formula	case	method	r(Pt–I) [Å]	shortest Pt–O(water) distance [Å]	maximum Pt–O(water) bond length [Å]
[PtI(H2O)3]⁺ cation in water	singlet square-planar complex	B3LYP-D4/C-PCM with no outer waters	2.607	2.045	2.135